First-principles data

1. NaVO2(OH)2 (P2_12_12_1, no. 19): r2SCAN average volume per atom 11 A^3/atom